Simulation summary

According to ωB97M-V//PBE0-D3(BJ), the gas-phase reaction [B(CF3)3]2 → 2 B(CF3)3 (remark: not checked against measurements; a species has a lower, rearranged form; the dimer is a loose pair) has a Gibbs energy of reaction at 298 K and 1 bar of -19 kJ/mol.

At the ωB97M-V//PBE0-D3(BJ) level, the gas-phase reaction NbF5(PH3) → NbF5 + PH3 (remark: not checked against measurements) shows a Gibbs energy of reaction at 298 K and 1 bar of 7 kJ/mol, a Gibbs energy of reaction at 500 K and 1 bar of -21 kJ/mol and a Gibbs energy of reaction at 700 K and 1 bar of -47 kJ/mol.